First-principles data

formula  space group  system  method  result
In2CrMnO6  P1  -  r2SCAN  largest on-site spin moment 3.502 μB
Li2MgIn  Fm-3m  Cu-on-Li substitution, site fraction 1/16  AM05  D(E) averaged from about 0.4 eV below to about 0.4 eV above EF 0.286 states/eV per atom